Simulation summary

When gaseous SnMe3(OSiMe3) (name: trimethyl(trimethylsiloxo)tin) is calculated with B2GP-PLYP-D3(BJ)//ωB97X-D3(BJ) (remark: not checked against measurements; the ion is at best metastable), the EA (adiabatic) is -0.24 eV and the anion VDE is 1.54 eV.

When gaseous MoCp2H2 (name: bis(cyclopentadienyl)dihydridomolybdenum) is calculated with B2GP-PLYP-D3(BJ)//ωB97X-D3(BJ) (remark: not checked against measurements; the ion is at best metastable), the EA (adiabatic) is -0.70 eV and the anion VDE is 0.54 eV.

We ran r²SCAN-D4//ωB97X-D3(BJ) on gaseous ZrCpF (name: (cyclopentadienyl)fluorozirconium) (remark: not checked against measurements; a ground state's spin is unsure) and found that its EA (adiabatic) is 0.67 eV and its anion VDE is 0.70 eV.

We ran CCSD(T)//ωB97X-D3(BJ) on gaseous AlF3(OMe2) (name: (dimethyl ether)trifluoroaluminium) (remark: not checked against measurements; the ion is at best metastable; a dipole-bound anion wouldn't show in this basis) and found that its adiabatic electron affinity (optimised anion fragmented but still loosely held together) is -0.37 eV.

When gaseous La(SiH3)2 (name: bis(silyl)lanthanum) is calculated with ωB97M-V//ωB97X-D3(BJ) (remark: not checked against measurements), the adiabatic electron affinity (rearranged anion) is 1.76 eV.

When gaseous NiCp (name: (cyclopentadienyl)nickel) is calculated with B2GP-PLYP-D3(BJ)//ωB97X-D3(BJ) (remark: not checked against measurements; a ground state's spin is unsure), the EA (adiabatic) is 0.70 eV and the anion VDE is 0.84 eV.

When gaseous Co(SiH3) (name: (silyl)cobalt) is calculated with B2GP-PLYP-D3(BJ)//ωB97X-D3(BJ) (remark: not checked against measurements; the double hybrid and the other functionals disagree; a ground state's spin is unsure; an electronic state is unsure), the EA (adiabatic) is 0.07 eV and the anion VDE is 0.28 eV.

We ran B2GP-PLYP-D3(BJ)//ωB97X-D3(BJ) on gaseous Fe(PF3)3 (name: tris(trifluorophosphine)iron) (remark: not checked against measurements; spin-contaminated; a ground state's spin is unsure) and found that its EA (adiabatic) is 2.24 eV.

When gaseous C6HF4 (SMILES Fc1[c]c(F)c(F)cc1F) is calculated with ωB97M-V//ωB97X-D3(BJ) (remark: not checked against measurements), the EA (adiabatic) is 3.02 eV.

When gaseous CH2SiMe3 (name: trimethylsilylmethyl radical) is calculated with PBE0-D3(BJ)//ωB97X-D3(BJ) (remark: this method's mean absolute error is over its lab check's limit), the EA (adiabatic) is 0.72 eV.

We ran ωB97M-V//ωB97X-D3(BJ) on gaseous GeH3(OtBu) (name: (tert-butoxy)germane) (remark: not checked against measurements; the ion is at best metastable) and found that its EA (adiabatic) is -0.66 eV and its anion VDE is 1.20 eV.

We ran CCSD(T)//ωB97X-D3(BJ) on gaseous GaMe2(NH2) (name: amidodimethylgallium) (remark: not checked against measurements; the ion is at best metastable) and found that its EA (adiabatic) is -0.27 eV and its anion VDE is 0.45 eV.